| Compound | Theory | Remark | Result |
|---|---|---|---|
| SiN(CH3)2 adsorbed on Ru/Si-terminated CsCl-type RuSi(110) | rev-vdW-DF2 | this method missed its lab check | formation energy referenced to gas-phase CH$_4$, NH$_3$, SiH$_4$ and H$_2$ 0.34 eV |
| Si(CH3)(OC(CH3)(CHC(CH3)(O))) adsorbed on Co(0001) | optB88-vdW//rev-vdW-DF2 | the same calculation in rev-vdW-DF2 missed its lab check | formation energy referenced to gas-phase CH$_4$, SiH$_4$, H$_2$O and H$_2$ 2.90 eV |
| Ta(CH3NCH2)(N(CH3)2) adsorbed on N-terminated ε-TaN(10-11) | r2SCAN+rVV10//rev-vdW-DF2 | the same calculation in rev-vdW-DF2 missed its lab check | formation energy relative to Ta(s), CH$_4$(g), NH$_3$(g) and H$_2$(g) 1.45 eV |
| cyclo-C(C)CCHCHCH adsorbed on Ir(211) | RPBE//rev-vdW-DF2 | the same calculation in rev-vdW-DF2 missed its lab check | E$_f$ (vs. CH$_4$(g), H$_2$(g)) 7.70 eV |